Simulation summary

formula & system & functional & remark & out-of-plane polar cation–anion displacement in cation layer 13 [Å] & out-of-plane polar cation–anion displacement in cation layer 14 [Å] & out-of-plane polar cation–anion displacement in cation layer 15 [Å] & out-of-plane polar cation–anion displacement in cation layer 16 [Å] & out-of-plane polar cation–anion displacement in cation layer 17 [Å] \\
\hline
(001)-oriented SrRuO$_3$/P4mm-BaTiO$_3$/SrRuO$_3$ heterostructure with SrO-terminated electrodes under short-circuit boundary conditions & 17 cation planes thick, ending in TiO2, cubic perovskite SrRuO3 strained to fit the film, abrupt single-domain model, with Hf in place of all the outermost cations at its top interface, polarized toward the top interface, planes counted from the interface that the polarization points away from & r2SCAN+rVV10 & not checked against measurements & 0.09 & 0.07 & 0.09 & 0.09 & 0.13 \\